Calculated properties

| crystal | case | method | remark | log10 of the rate constant in cm³ molecule⁻¹ s⁻¹ (100 °C, high-pressure limit) | log10 of the rate constant in cm³ molecule⁻¹ s⁻¹ (200 °C, high-pressure limit) | log10 of the rate constant in cm³ molecule⁻¹ s⁻¹ (300 °C, high-pressure limit) | log10 of the rate constant in cm³ molecule⁻¹ s⁻¹ (400 °C, high-pressure limit) |
|---|---|---|---|---|---|---|---|
| gas-phase protolysis Sc(Me-amd)Cp2 + CH3OH → Sc(CH3O)Cp2 + HMe-amd | HMe-amd: N,N'-dimethylacetamidine, Me-amd: N,N'-dimethylacetamidinate | transition-state theory with Eckart tunneling on ωB97M-V//ωB97X-D3(BJ) | this method missed its lab check on rates; overstated, as the saddle lies below the reactants | -14.7 | -14.9 | -15.0 | -15.1 |
| gas-phase reaction HfCpCl3 + Si(OH)(OSiH3)3 → Hf(OH)Cl3 + Si(OSiH3)3(cyclo[CHCHCHCHCH]) | second reactant: a molecular model of a lone silanol; surface modeled: silica | transition-state theory with Eckart tunneling on PBE0-D3(BJ)//ωB97X-D3(BJ) | not checked against measurements; another of the model's groups binds in the highest saddle, which may lie too low | -34.6 | -31.3 | -29.1 | -27.5 |
| addition channel of the gas-phase VOCl$_{3}$ + Si$_{2}$H$_{6}$ reaction leading to V(SiH$_{3}$O)(SiH$_{3}$)Cl$_{3}$ | - | transition-state theory with Eckart tunneling on ωB97M-V//ωB97X-D3(BJ) | not checked against measurements; may be far slower at low pressure | -31.2 | -27.8 | -25.6 | -24.0 |
| gas-phase protolysis WHCp2(OH) + H2O → WCp2(OH)2 + H2 | - | transition-state theory with Eckart tunneling on r2SCAN-D4//ωB97X-D3(BJ) | the same calculation in ωB97M-V missed its lab check on rates | -35.6 | -30.8 | -27.6 | -25.4 |